Ba$_2$Sr$_2$AsPH$_2$(10$\bar{1}$) surface (#11)
functional: r²SCAN+rVV10
ionization potential (IP): 2.94 eV

Ca$_3$Ta$_2$O$_8$(211) surface (#88)
functional: r²SCAN
ionization potential (IP): 5.88 eV

ScZr$_2$TaO$_8$(21$\bar{1}$) surface (#2)
functional: r²SCAN
ionization potential (IP): 7.11 eV

PtSnSe(001) surface (#61)
functional: r²SCAN+rVV10
ionization potential (IP): 5.31 eV

ZrP$_2$O$_6$S(110) surface (#122)
functional: r²SCAN+rVV10
ionization potential (IP): 7.95 eV

Lu$_3$BiMo$_2$O$_{12}$(100) surface (#5)
functional: r²SCAN+U
ionization potential (IP): 6.56 eV

HgIn$_4$P$_4$S(11$\bar{2}$0) surface (#160)
functional: r²SCAN+rVV10
ionization potential (IP): 5.57 eV

CsYCd$_2$Te$_4$(001) surface (#12)
functional: r²SCAN+rVV10
ionization potential (IP): 3.60 eV